Calculated properties

Hg₆PAs (space group P6̄m2, #187)
functional: PBE+D3(BJ)
D_calc: 12.19 g/cc
mean distance to the closest neighbouring atom: 2.968 Å
lattice parameter a: 5.977 Å
lattice constant c: 5.767 Å
mean distance between the arsenic site and the 6 closest atoms: 2.988 Å

Li₂BiNbO₆ (space group P4/m, #83)
functional: DFT-PBEsol
D_calc: 5.686 g/cc
mean distance to the closest neighbouring atom: 2.067 Å
lattice parameter a: 5.475 Å
lattice constant c: 4.011 Å
mean distance between the bismuth site and the 6 closest atoms: 2.062 Å